HSE06 run on VTaC2 (space group P4mm) finished: calculated bandgap energy = 0.00 eV
r²SCAN+SOC run on Zr5NbC2N4 (space group P-6m2) finished: atomic volume = 12.1 Å³/atom